1. GdGa3O6 (R3, #146), uniaxial strain ∥ [0001]: +2.4%: MGGAC largest spin moment on one atom 6.794 μB